DFT results

Compound; Space group; Method; Magnetization M [Bohr magnetons per atom]
Pd2F5; C2/c; r²SCAN; 0.00